monoclinic InCr₂Sc₆S₃ in C2/m, #12 | r2SCAN (remark: not the ground state) | lowest optical phonon at the zone centre (negative if imaginary) 43.61 cm⁻¹
trigonal GeSn₁₀C in P3m1, #156 | r2SCAN | density 5.668 g/cm³ | mean distance to the nearest neighbour 2.651 Å | lattice constant a 4.433 Å | lattice constant c 21.89 Å | mean distance from the Sn site to its first shell of neighbours 2.751 Å
hexagonal Nb₅WC₆ in P-6m2, #187 | r2SCAN | density of states within about 0.4 eV of the Fermi level 0.655 states/eV per atom
hexagonal ZnPtMg₄Ge₂ in P-6m2, #187 | PET-OMat-S (machine-learned potential) | shear modulus (Hill average) 26.40 GPa | Young's modulus (Hill average) 70.10 GPa | elastic constant C11 115.0 GPa | elastic constant C12 79.94 GPa | elastic constant C13 27.93 GPa | elastic constant C33 116.9 GPa
rhombohedral barium carbonate in R3m, #160, -1% isotropic strain within the (0001) plane | r2SCAN+rVV10 (remark: doubtful: it relaxed to a cell whose proportions differ from the given one's by over 8%) | energy relative to the unstrained cell 0.830 meV/atom | mean in-plane stress, positive in tension -0.949 GPa
rhombohedral Zn₄CdS₂Te₃ in R3m, #160, -1.6% isotropic strain within the (10-10) plane | HSE06 | calculated band gap 1.32 eV
tetragonal RuCr₄ in I4/m, #87, +1% isotropic strain within the (001) plane | r2SCAN | strain normal to the (001) plane -0.755 %
trigonal Nb₂SrBa₃O₉ in P-3m1, #164 | SG4 | lowest optical phonon at the zone centre (negative if imaginary) -104.2 cm⁻¹
tetragonal CoLi₂Sr₂O₂S₂ in I4/mmm, #139 | MACE-MPA-0 (machine-learned potential) (remark: doubtful: it relaxed to a cell whose proportions differ from the given one's by over 8%) | lowest optical phonon at the zone centre (negative if imaginary) 77.69 cm⁻¹
rhombohedral As₂S₂Se in R-3m, #166 | LDA | bulk modulus 48 GPa
hexagonal Ta₂Sr₄O₉ in P6₃/m, #176 | r2SCANh+SOC | calculated smallest direct gap 5.820 eV
ZrNbAs in I4/mmm | r2SCAN | lattice constant a 3.906 Å | lattice constant c 14.51 Å | density 7.771 g/cm³ | mean distance to the nearest neighbour 2.764 Å | shortest distance from Nb to its first shell of neighbours 2.762 Å | longest distance from Nb to its first shell of neighbours 2.784 Å
monoclinic BiIn₂LaTe₄ in P2/m, #10, +1.2% isotropic strain within the (001) plane | r2SCAN | energy relative to the unstrained cell 1.464 meV/atom | mean in-plane stress, positive in tension 0.539 GPa
monoclinic Zn₆S₂Te₃Se in Cm, #8 | r2SCAN | formation energy -0.69 eV per atom
orthorhombic Si₂CSn in Fmm2, #42 | PET-OMAD-S (machine-learned potential) (remark: without LO-TO splitting) | highest zone-center phonon 681 cm⁻¹
orthorhombic WGe₅C₆ in C222, #21 | BLYP (remark: doubtful: it includes the strain energy of another functional's geometry) | formation energy 0.62 eV per atom